Calculated properties

Q: What does DFT-r2SCAN give for tetragonal Na2BeSiO4 [#82]?
A: The computed Eg^dir is 5.84 eV.